First-principles data

## unsupported (101) nanosheet comprising 6 cationic layers of t-Hf0.5Zr0.5O2 (P42/nmc), indexed on a 3.6 × 3.6 × 5.2 Å cell, Hf and Zr in alternate planes, bare, 2 Sc for Hf and 1 O vacancy per 45 Å² cell, dopants in the second cation layer
r2SCAN+rVV10 results
remark: this method missed its lab check; the doped film is only metastable; the doped film is only metastable with the dopants in the middle; includes a rearrangement of a face with the dopants in the middle
segregation energy from the film center, negative if favorable: -0.505 eV per Sc